* O interstitial in amorphous InGaZnO₄ (cooling rate 270 K/ps), charge -1, with O bonded to Zn at 2.09 Å, Ga at 2.13 Å, In at 2.28 Å, In at 2.34 Å: r²SCAN (remark: a learned potential made the glass) Bader charge of that O -1.12 e